Simulation summary

monoclinic ZrTaNbReS8 (Cm)
functional: rev-vdW-DF2
energy of formation: -1.14 eV/atom

orthorhombic CdPb4SeTe4 (Imm2)
functional: r2SCAN+rVV10
energy of formation: -0.50 eV/atom

tetragonal CeIrGa3 (I4mm)
functional: MS1
remark: doubtful: it includes the strain energy of another functional's geometry
energy of formation: -0.66 eV/atom

tetragonal ScPt5P (P4/mmm)
functional: MACE-MPA-0 (machine-learned potential)
energy of formation: -0.84 eV/atom

Nb3WTi2C6 (C2/m)
functional: PBEsol
energy of formation: -0.66 eV/atom

W3Ni (Pm-3n)
functional: TM
remark: doubtful: it includes the strain energy of another functional's geometry
energy of formation: 0.17 eV/atom

tetragonal TaNbPt3 (P4mm)
functional: r2SCAN+rVV10
remark: doubtful: it includes the strain energy of another functional's geometry
energy of formation: -0.72 eV/atom

hexagonal TaNbS4 (P-6m2)
functional: r2SCAN+D3(BJ)
energy of formation: -1.26 eV/atom

In3Ga4P6As (Cm)
functional: r2SCAN
energy of formation: -0.43 eV/atom

Sn2Ge3Se3Te2 (R-3m)
functional: r2SCAN+rVV10
remark: doubtful: it includes the strain energy of another functional's geometry
energy of formation: -0.22 eV/atom

orthorhombic CdHg2Se3 (F222)
functional: LDA
remark: doubtful: it includes the strain energy of another functional's geometry
energy of formation: -0.05 eV/atom

cubic TiTaW4 (F-43m)
functional: LAK
remark: doubtful: it includes the strain energy of another functional's geometry
energy of formation: 0.03 eV/atom

orthorhombic Zr2B3 (Cmcm)
functional: LDA
remark: doubtful: it includes the strain energy of another functional's geometry
energy of formation: -0.94 eV/atom

Ti3GaC (Pm-3m)
functional: OFR2
energy of formation: -0.70 eV/atom

orthorhombic ZnS (Cmcm)
functional: HSE06
remark: doubtful: it includes the strain energy of another functional's geometry
energy of formation: -0.59 eV/atom
experiment: ZnS (sphalerite, F-43m): formation enthalpy -202.9 kJ/mol (298 K)

hexagonal SrO (P6_3/mmc)
functional: HSE06
energy of formation: -2.73 eV/atom
experiment: SrO (Fm-3m): formation enthalpy -140.5 kcal/mol (298 K)

orthorhombic Cr2NiB2 (Immm)
functional: vdW-DF-cx
remark: doubtful: it includes the strain energy of another functional's geometry
energy of formation: -0.43 eV/atom

Zr4Ru8SnGe3 (Pm-3m)
functional: r2SCAN-L
energy of formation: -0.58 eV/atom

hexagonal SrIr3Ga2 (P6/mmm)
functional: r2SCAN
energy of formation: -0.56 eV/atom

rhombohedral AgIn2H7 (R-3m)
functional: PBEsol
energy of formation: 0.47 eV/atom

orthorhombic CoNiInSb (Pmma)
functional: MACE-MPA-0 (machine-learned potential)
energy of formation: -0.04 eV/atom

tetragonal Y4Au3Zn (P4/mmm)
functional: SCAN+rVV10
remark: doubtful: it includes the strain energy of another functional's geometry
energy of formation: -0.97 eV/atom

trigonal KInBiH (P3m1)
functional: r2SCAN
remark: doubtful: it includes the strain energy of another functional's geometry
energy of formation: -0.33 eV/atom

hexagonal LaAuGa (P6_3/mmc)
functional: SevenNet-l3i5 (machine-learned potential)
energy of formation: -0.79 eV/atom

orthorhombic Nb6AgHg3 (Amm2)
functional: vdW-DF2
remark: doubtful: it includes the strain energy of another functional's geometry
energy of formation: 0.22 eV/atom

trigonal Hg2Cd6S7Se (P3m1)
functional: HSE06
remark: doubtful: it includes the strain energy of another functional's geometry
energy of formation: -0.61 eV/atom

In8Pb2AsP3 (Pm)
functional: PET-MAD-S 1.6 (machine-learned potential)
energy of formation: -0.10 eV/atom

tetragonal Pd4CoNi4 (I4/mmm)
functional: HSE06
remark: doubtful: it includes the strain energy of another functional's geometry
energy of formation: -0.22 eV/atom

monoclinic AgHgSbSe2 (P2_1/m)
functional: r2SCAN
remark: doubtful: it relaxed to a cell whose proportions differ from the given one's by over 8%
energy of formation: -0.10 eV/atom

tetragonal HgTa2O6 (P4_2/mnm)
functional: HSE06
energy of formation: -2.34 eV/atom

Ni11SbAs2 (Amm2)
functional: PBE
energy of formation: -0.11 eV/atom

cubic Sr3MgO4 (Pm-3m)
functional: r2SCAN
energy of formation: -2.77 eV/atom